{"formula": "pristine Mo(110) slab", "case": "gain peak (mostly the C-H stretch of CH3 bonded to N; the lower in wavenumber of 2 such) in the infrared difference spectrum (after less before, reacting groups only, field normal to the surface, 20 cm-1 line width) of the step SiMe3(NMe2) → SiMe3* + NMe2*, simulation cell of 1.1 nm²", "xc": "r2SCAN+rVV10", "remark": "not checked against measurements; the product may have lower forms", "per-cell gain in infrared absorption intensity, given as that of one equally tall line [km/mol]": 2.0}
{"formula": "α-cristobalite SiO2(101) surface with 4.9 single silanol groups per nm²", "case": "gain peak (mostly the O-H stretch of hydrogen-bonded OH bonded to Si; the lower in wavenumber of 2 such) in the infrared difference spectrum (after less before, reacting groups only, field normal to the surface, 20 cm-1 line width) of the step Ge-O-H* + HfCl4 → Ge-O-HfCl3* + HCl (earlier: GeCl4 binds at O-H and loses Cl as HCl, then H2O replaces the grafted group's Cl with OH, releasing HCl (three times)), simulation cell of 1.6 nm²", "xc": "r2SCAN+rVV10", "remark": "not checked against measurements; the product may have lower forms", "per-cell gain in infrared absorption intensity, given as that of one equally tall line [km/mol]": 120}